Computed values

r2SCAN gives an O atom (bonded to 2 Ga and 1 Zn; 3.12 Å from the defect) at an O vacancy (charge 0; the missing O was bonded to 3 In and 1 Zn; nearest metals Zn at 1.7 Å, In at 1.8 Å, In at 2.6 Å, In at 3.1 Å and In at 3.3 Å) in amorphous InGaZnO4 (cooled at 3 K/ps) (remark: not checked against measurements; a learned potential made the glass; with the core hole its sign may differ) an initial-state ΔBE(O 1s) vs. the O mean in the defect-free film of 0.04 eV and an initial-state ΔBE(O 1s) vs. the same atom without the defect of 0.01 eV.